DFT (r2SCAN) predicts that Ca4Al6O12Te (I-43m) (at 600 K) has a cubic anharmonicity of the forces at classical thermal amplitudes as a percentage of the harmonic term of 21, a percent of heat-carrying phonon scattering due to four-phonon processes of 32 and a coherences' conductivity κC as a percentage of total lattice thermal conductivity of 48.

r2SCAN+rVV10 gives tetragonal ZrOTe (P4/nmm) (at 300 K) a cubic anharmonicity of the forces at classical thermal amplitudes as a percentage of the harmonic term of 15, a percent of heat-carrying phonon scattering due to four-phonon processes of 4 and a coherences' conductivity κC as a percentage of total lattice thermal conductivity of 1.

r2SCAN+rVV10 predicts that Zn3BeTe4 (P-43m) (at 600 K) has a cubic anharmonicity of the forces at classical thermal amplitudes as a percentage of the harmonic term of 28, a percent of heat-carrying phonon scattering due to four-phonon processes of 26 and a coherences' conductivity κC as a percentage of total lattice thermal conductivity of 2.

DFT (r2SCAN) predicts that orthorhombic LaCuO3 (Pbcm) (at 300 K) has a cubic anharmonicity of the forces at classical thermal amplitudes as a percentage of the harmonic term of 15, a percent of heat-carrying phonon scattering due to four-phonon processes of 3 and a coherences' conductivity κC as a percentage of total lattice thermal conductivity of 3.

r2SCAN+rVV10 gives AgAlGeSe4 (I-4) (at 600 K) a cubic anharmonicity of the forces at classical thermal amplitudes as a percentage of the harmonic term of 27, a percent of heat-carrying phonon scattering due to four-phonon processes of 23 and a coherences' conductivity κC as a percentage of total lattice thermal conductivity of 11.

DFT (r2SCAN) gives tetragonal BaMg2V2O8 (I4_1/acd) (at 300 K) a cubic anharmonicity of the forces at classical thermal amplitudes as a percentage of the harmonic term of 15, a percent of heat-carrying phonon scattering due to four-phonon processes of 5 and a coherences' conductivity κC as a percentage of total lattice thermal conductivity of 23.

r2SCAN+rVV10 gives monoclinic TaS3 (at 600 K) a cubic anharmonicity of the forces at classical thermal amplitudes as a percentage of the harmonic term of 20, a percent of heat-carrying phonon scattering due to four-phonon processes of 9 and a coherences' conductivity κC as a percentage of total lattice thermal conductivity of 7.

DFT (r2SCAN) predicts that KSmP2S6 (P21) (at 300 K) has a cubic anharmonicity of the forces at classical thermal amplitudes as a percentage of the harmonic term of 17, a percent of heat-carrying phonon scattering due to four-phonon processes of 8 and a coherences' conductivity κC as a percentage of total lattice thermal conductivity of 11.

r2SCAN+U gives triclinic SrMgNi(PO4)2 (P-1) (at 600 K) a cubic anharmonicity of the forces at classical thermal amplitudes as a percentage of the harmonic term of 18, a percent of heat-carrying phonon scattering due to four-phonon processes of 18 and a coherences' conductivity κC as a percentage of total lattice thermal conductivity of 37.

r2SCAN+U gives triclinic MoO2Te (P-1) (at 600 K) a cubic anharmonicity of the forces at classical thermal amplitudes as a percentage of the harmonic term of 25, a percent of heat-carrying phonon scattering due to four-phonon processes of 20 and a coherences' conductivity κC as a percentage of total lattice thermal conductivity of 6.

r2SCAN+rVV10 gives triclinic CsSnSe3 (P-1) (at 300 K) a cubic anharmonicity of the forces at classical thermal amplitudes as a percentage of the harmonic term of 21, a percent of heat-carrying phonon scattering due to four-phonon processes of 16 and a coherences' conductivity κC as a percentage of total lattice thermal conductivity of 16.

DFT (r2SCAN) predicts that alpha-PbO2-type MgF2 (at 300 K) has a cubic anharmonicity of the forces at classical thermal amplitudes as a percentage of the harmonic term of 17, a percent of heat-carrying phonon scattering due to four-phonon processes of 7 and a coherences' conductivity κC as a percentage of total lattice thermal conductivity of 4.